First-principles data

Formula; Symmetry; Case; Functional; γ_surf [J/m2]
NiGeO3; R-3; (0001) surface, 18.2 Å film; HSE; 0.83